{"compound": "(10-10) LaCl3 surface", "system": "top La atom (originally bonded to 8 Cl) carrying 3 Me2amd (the surface has 3 Cl fewer; Me2amd = N,N'-dimethylacetamidinate), 1.96 nm² supercell", "method": "r2SCAN+rVV10", "remark": "a state may be metastable", "Bader atomic charge of La [e]": 2.14, "total Bader charge of the ligands [e]": -1.86, "outward displacement of the La atom [Å]": 0.82, "d_min(La–surface) [Å]": 3.00, "number of unbroken bonds between the La atom and the surface": 4}